Calculated properties

Calculations on NH3-assisted hydrolysis of the Si–N bond in the silicon nitride cluster model Si(OH)2F-NHSiH3 in aqueous solution (plus 3 explicit H2O, etchant conc. 1 M, proceeding associatively) with r2SCAN-D4/SMD//B3LYP-D4 (remark: this method missed its lab check; ωB97M-V's Si-N barriers are far below those from measured etch rates) yield an overall free-energy barrier ΔG‡ (25 °C, largest climb from the reactants or any earlier minimum) of 34.5 kJ mol⁻¹ and a log10 of the Eyring rate constant per bond (s⁻¹) at 25 °C and 1 M etchant of 6.7. Calculations on the rupture of the Si–N bond of Si(OH)3-NHSi(OH)3 (a molecular model of silicon nitride) by the OH⁻ anion together with the N(CH3)4⁺ cation in water (extra explicit H2O: 3, etchant: 1 mol/L, preassociated, mechanism: associative) with ωB97M-V/C-PCM//B3LYP-D4 (remark: this method missed its lab check; ωB97M-V's Si-N barriers are far below those from measured etch rates) yield an overall free-energy barrier ΔG‡ (25 °C, largest climb from the reactants or any earlier minimum) of 54.7 kJ mol⁻¹ and a log10 k (Eyring, per bond, k in s⁻¹, 25 °C, 1 M preassociated etchant) of 3.2. Calculations on the aqueous cleavage of the Sn-O bond of Sn(OH)3-OSn(OH)3 (a cluster model of SnO2) by HF2⁻ (4 further explicit waters, etchant at 1 mol/L, an alternative to the lowest path found, a path on which the metal first binds the new group) with r2SCAN-D4/SMD//B3LYP-D4 (remark: this method missed its lab check; the metal has fewer neighbors than in many solids, so may react far more easily than its film; the metal may hold too few waters; ωB97M-V's barriers on metals are below measured ones; forms with a further bridge, which can be much lower, were left out) yield an overall free-energy barrier ΔG‡ (25 °C, largest climb from the reactants or any earlier minimum) of 60.2 kJ mol⁻¹. With LC-ωPBE-D3(BJ)/SMD//B3LYP-D4, we obtain for the cleavage of the Si–Si bond in the Si cluster model SiH2F-SiH3 by aqueous OH⁻ (plus 3 explicit H2O, etchant conc. 1 M, proceeding associatively) (remark: this method missed its lab check; rough, as its top isn't a saddle) an overall free-energy barrier ΔG‡ (25 °C, largest climb from the reactants or any earlier minimum) of 32.8 kJ mol⁻¹ and a log10 of the Eyring rate constant per bond (s⁻¹) at 25 °C and 1 M etchant of 7.1. With LC-ωPBE-D3(BJ)/SMD//B3LYP-D4, we obtain for the aqueous cleavage of the Al-N bond of Al(OH)F(H2O)-NHAl(OH)2(H2O) (a cluster model of AlN) by HF2⁻ (3 further explicit waters, etchant at 1 mol/L, a path on which the metal first binds the new group) (remark: this method missed its lab check; rough, as its top isn't a saddle; the metal has fewer neighbors than in many solids, so may react far more easily than its film; the metal may hold too few waters; ωB97M-V's barriers on metals are below measured ones; forms with a further bridge, which can be much lower, were left out) an overall free-energy barrier ΔG‡ (25 °C, largest climb from the reactants or any earlier minimum) of 45.0 kJ mol⁻¹ and a log10 of the Eyring rate constant per bond (s⁻¹) at 25 °C and 1 M etchant of 4.9. With LC-ωPBE-D3(BJ)/SMD//B3LYP-D4, we obtain for cleavage of the Si–O bond in Si(OSiH3)(CH3)2-OSiH3, a molecular model of low-k organosilicate glass, by the H2F3⁻ ion in water (3 additional explicit H₂O, etchant at 1 mol L⁻¹, alternative pathway (associative) rather than the lowest found) (remark: this method missed its lab check) an overall free-energy barrier ΔG‡ (25 °C, largest climb from the reactants or any earlier minimum) of 84.4 kJ mol⁻¹. With ωB97M-V/SMD//B3LYP-D4, we obtain for aqueous-phase Si–C scission by NH2O⁻ in the Si(OH)2F-CH2SiH3 cluster model of SiC or SiCO (plus 3 explicit H2O, etchant conc. 1 M, proceeding associatively) (remark: this method missed its lab check; B3LYP-D4 and ωB97M-V disagree, so the saddle may be misplaced) an overall free-energy barrier ΔG‡ (25 °C, largest climb from the reactants or any earlier minimum) of 137.9 kJ mol⁻¹, a log10 of the Eyring rate constant per bond (s⁻¹) at 25 °C and 1 M etchant of -11.4 and a log_10 of the second-order transition-state theory rate constant per bond in M⁻¹ s⁻¹ (25 °C, dilute limit) of -5.2. With ωB97M-V/C-PCM//B3LYP-D4, we obtain for the aqueous cleavage of the Mo-O bond of MoO2(OH)-OMoO2OH (a cluster model of MoO3) by acid hydrolysis with H3O⁺ (2 further explicit waters, etchant at 1 mol/L, hydrolysis) (remark: this method missed its lab check; the metal has fewer neighbors than in many solids, so may react far more easily than its film; the metal may hold too few waters; ωB97M-V's barriers on metals are below measured ones; forms with a further bridge, which can be much lower, were left out) an overall free-energy barrier ΔG‡ (25 °C, largest climb from the reactants or any earlier minimum) of 33.1 kJ mol⁻¹ and a log10 of the Eyring rate constant per bond (s⁻¹) at 25 °C and 1 M etchant of 7.0. Calculations on the aqueous oxidation of the Si-Si bond of SiH(OSiH3)2-SiH3 (a cluster model of silicon's native oxide) by ClO⁻ (extra explicit H2O: 3, etchant: 1 mol/L, reaction type: multistep oxidation) with LC-ωPBE-D3(BJ)/SMD//B3LYP-D4 (remark: this method missed its lab check; only the oxidant's O transfer was searched, and its Cl transfer may be much faster) yield an overall free-energy barrier ΔG‡ (25 °C, largest climb from the reactants or any earlier minimum) of 54.9 kJ mol⁻¹ and a log10 of the Eyring rate constant per bond (s⁻¹) at 25 °C and 1 M etchant of 3.2. With r2SCAN-D4/SMD//B3LYP-D4, we obtain for the aqueous oxidation of the Si-P bond of SiH2(OH)-PH2 (a cluster model of phosphorus-doped silicon) by H2O2 (3 further explicit waters, etchant at 1 mol/L, a second alternative to the lowest path found, multistep oxidation) (remark: this method missed its lab check) an overall free-energy barrier ΔG‡ (25 °C, largest climb from the reactants or any earlier minimum) of 65.2 kJ mol⁻¹. With DLPNO-CCSD(T)/CBS//B3LYP-D4 plus ωB97M-V/SMD solvation, we obtain for the aqueous cleavage of the Si-Cl bond of Si(SiH3)3-Cl (a cluster model of silicon after a halogen's etch) by F⁻ (2 further explicit waters, etchant at 1 mol/L, associative path) (remark: this method missed its lab check; rough, as its top isn't a saddle) an overall free-energy barrier ΔG‡ (25 °C, largest climb from the reactants or any earlier minimum) of 33.2 kJ mol⁻¹ and a log10 of the Eyring rate constant per bond (s⁻¹) at 25 °C and 1 M etchant of 7.0. Calculations on the aqueous cleavage of the Si-Si bond of SiH2(SiH3)-SiH3 (a cluster model of silicon) by HF2⁻ (6 further explicit waters, etchant at 1 mol/L, an alternative to the lowest path found, direct path with no adduct) with ωB97M-V/C-PCM//B3LYP-D4 (remark: this method missed its lab check; rough, as a constrained structure stands in for a saddle) yield an overall free-energy barrier ΔG‡ (25 °C, largest climb from the reactants or any earlier minimum) of 112.4 kJ mol⁻¹. With ωB97M-V/C-PCM//B3LYP-D4, we obtain for the aqueous cleavage of the Si-C bond of SiF3-C≡CH (a cluster model of a low-k film, as made or after a plasma) by OH⁻ (plus 3 explicit H2O, etchant conc. 1 M, proceeding associatively) (remark: this method missed its lab check) an overall free-energy barrier ΔG‡ (25 °C, largest climb from the reactants or any earlier minimum) of 83.1 kJ mol⁻¹ and a log10 of the Eyring rate constant per bond (s⁻¹) at 25 °C and 1 M etchant of -1.8. Calculations on Sc–O bond scission in Sc(OH)2(H2O)-OSc(OH)2(H2O), a molecular model of Sc2O3, via acidic hydrolysis with H3O⁺ in water (1 M etchant, +3 explicit H2O, hydrolytic cleavage) with r2SCAN-D4/SMD//B3LYP-D4 (remark: this method missed its lab check; the metal has fewer neighbors than in many solids, so may react far more easily than its film; the metal may hold too few waters; ωB97M-V's barriers on metals are below measured ones; forms with a further bridge, which can be much lower, were left out) yield an overall free-energy barrier ΔG‡ (25 °C, largest climb from the reactants or any earlier minimum) of 42.7 kJ mol⁻¹ and a log10 of the Eyring rate constant per bond (s⁻¹) at 25 °C and 1 M etchant of 5.3. Calculations on aqueous-phase scission of the silicon–oxygen bond in Si(OSiH3)(OH)2-OSiH3 (a molecular model for SiO2) by H2O2 (whose oxygen–oxygen bond stays intact) (3 additional explicit H₂O, etchant at 1 mol L⁻¹, alternative pathway (associative) rather than the lowest found) with LC-ωPBE-D3(BJ)/SMD//B3LYP-D4 (remark: this method missed its lab check) yield an overall free-energy barrier ΔG‡ (25 °C, largest climb from the reactants or any earlier minimum) of 87.7 kJ mol⁻¹. With PBE0-D3(BJ)/SMD//B3LYP-D4, we obtain for joint attack of aqueous H3PO4 and H3O⁺ on cluster-modeled low-k organosilicate (Si(CH3)(OH)2-OSi(OH)3) with Si-O bond rupture (extra explicit H2O: 3, etchant: 1 mol/L, preassociated, mechanism: associative) (remark: this method missed its lab check) an overall free-energy barrier ΔG‡ (25 °C, largest climb from the reactants or any earlier minimum) of 81.7 kJ mol⁻¹ and a log10 k (Eyring, per bond, k in s⁻¹, 25 °C, 1 M preassociated etchant) of -1.5.